First-principles data

r²SCAN+rVV10 run on fluorinated rutile SnO2 (110) facet with 9.3 × 10¹⁴ F atoms/cm², top Sn atom (originally bonded to 5 O and 1 F) carrying 1 dmae (the surface has 1 F fewer; dmae = 2-dimethylaminoethoxide), cell area 1.29 nm² (remark: a ligand is more a radical than an anion; a state may be metastable; its electronic state is in doubt; sensitive to the slab's thickness) finished: Bader charge of the Sn atom = 2.60 e, total Bader charge of the ligands = 0.10 e, outward displacement of the Sn atom = 0.00 Å, length of the Sn atom's shortest bond to the surface = 2.07 Å, number of the Sn atom's remaining bonds to the surface = 5